First-principles data

Calculations on interstitial O near the interface of SiO2 on Si3N4 (5.8 Å into the amorphous SiO2 from interface 1, bonded to 1 O + 1 Si at charge 0, bonded to 2 Si at charge -2) with HSE06 hybrid DFT (remark: one site in one model; the defect moves or rebonds away from this site; its depth differs with its charge; this method missed its lab check) yield a defect level (0/-2) above E_V of a-Si3N4 of 0.39 eV, a trap level (0/-2) below E_C of a-Si3N4 of 4.05 eV, a defect level (0/-2) above E_V of a-SiO2 of 2.78 eV and a trap level (0/-2) below E_C of a-SiO2 of 4.69 eV.